Si2NCl5 (space group #14) | HSE | computed band gap: 6.75 eV
Li3Ge2Cl7 (space group #36) | r²SCAN | computed band gap: 3.80 eV
vacancy-ordered double perovskite Rb2SnBr6 (space group #225) | HSE | computed band gap: 2.24 eV
BaYGe4N7 (space group #186) | HSE | computed band gap: 2.84 eV
Cs2ScBr5 (space group #107) | r²SCAN+rVV10 | computed band gap: 3.85 eV
Cu3ZnNi4O12 (space group #204) | r²SCAN+U | computed band gap: 0.00 eV
Nb2O2(SO4)3 (space group Pna21) | HSE | computed band gap: 4.75 eV
Li4CeY3Se8 (space group R-3m) | HSE | computed band gap: 2.41 eV
AcAg2Zn3 (space group #191) | r²SCAN | computed band gap: 0.00 eV
WNiRh6 (space group #12) | r²SCAN | computed band gap: 0.00 eV
K4CuGe2O7 (space group #2) | r²SCAN | computed band gap: 1.77 eV
KBeGaBr4 (space group #11) | HSE | computed band gap: 4.64 eV
Y2NiTe (space group #160) | r²SCAN+rVV10 | computed band gap: 0.00 eV
Rb2MgNp2Se6 (space group #12) | HSE | computed band gap: 2.53 eV
CaAg2RhF8 (space group #10) | HSE | computed band gap: 0.12 eV
NiHf4S8 (space group C2/m) | r²SCAN | computed band gap: 0.00 eV